compound, system, functional, remark, average interatomic distance in the bonds that stretch [Å], Cartesian spring constant between the bonded atoms along the internuclear axis [eV/Å²], assigned motion's contribution to the vibrational band [%]
α-cristobalite SiO2(101) with 4.9 single silanols per nm², "band of the Si-O stretch of OH bonded to Hf and Si (mixed with the bend of OH bonded to Si; motion of the slab's own bonds; one mode per cell) at the reacting site after the step O-HfCl3* + Me2NNH2 → O-HfCl2(NHNMe2)* + HCl (earlier: HfCl4 binds at O-H and loses Cl as HCl), 1.6 nm² cell", r2SCAN+rVV10, the product may have lower forms, 1.665, 20.1, 43